Calculated properties

Crystal & Space group & System & Theory & Remark & ΔE$_{sub}$ [eV] \\
\hline
rock-salt GaTe & Fm-3m & S substituting for Te, 1 in 27 & HSE06 & doubtful & -0.2 \\
NbWMo6 & P4/mmm & Bi substituting for W, 1 in 4 & MACE-MPA-0 (machine-learned potential) & - & 2.6 \\